compound & symmetry & functional & remark & formation energy [eV per atom] \\
\hline
SrSnS$_2$ & P2$_1$/m, #11 & DFT (PBEsol) & - & -1.32 \\
Al$_4$N$_3$P & P$\bar{4}$3m, #215 & DFT (PBEsol) & - & -1.00 \\
InGa3Al2As6 & Cm & DFT (r2SCAN) & - & -0.49 \\
NiZnAs & F$\bar{4}$3m, #216 & RPA@r2SCAN & - & -0.25 \\
TiPtPd$_2$ & Cmcm, #63 & hybrid DFT (HSE06) & doubtful: it includes the strain energy of another functional's geometry & -0.86 \\
BaAg$_2$O$_2$ & I4$_1$/amd, #141 & DFT (PBEsol) & - & -1.16 \\
MnCuPt$_8$ & P4/m, #83 & AM05 & not the ground state; doubtful: it includes the strain energy of another functional's geometry & -0.11 \\
CaZnGa$_3$ & I$\bar{4}$m2, #119 & DFT (PBEsol) & - & -0.40 \\
CdPt2Si2 & C2/m & r2SCAN+rVV10 & - & -0.52 \\
Pb$_3$SrNb$_2$O$_9$ & P$\bar{3}$m1, #164 & SevenNet-0+D3(BJ) (machine-learned potential) & - & -2.09 \\
scandium phosphate (ScPO$_4$) & P2/c, #13 & DFT (PBEsol) & - & -2.68 \\
CaPtO3 & Cmcm & DFT (PBEsol) & - & -1.68 \\